With r2SCAN+rVV10 on rescaled r2SCAN geometries, we obtain for one Br atom captured by the Si monovacancy in Mo3Si in Pm-3n, no. 223 (Br coordinated by 12 Mo) (remark: not checked against measurements; the small cell strains the interstitial, raising its energy) a binding energy of interstitial Br to the vacancy (positive if they attract, without zero-point energy) of 8.41 eV and a binding energy of interstitial Br to the vacancy (positive if they attract, with zero-point energy from r2SCAN) of 8.44 eV. Calculations on one Br atom captured by the Ir monovacancy in IrAl in Pm-3m, no. 221 (Br coordination: 8 Al + 5 Ir) with r2SCAN meta-GGA (remark: not checked against measurements; the real crystal is probably full of vacancies, unlike this ideal one; the small cell strains the interstitial, raising its energy) yield a binding energy of interstitial Br to the vacancy (positive if they attract, without zero-point energy) of 5.38 eV and a binding energy of interstitial Br to the vacancy (positive if they attract, with zero-point energy) of 5.41 eV.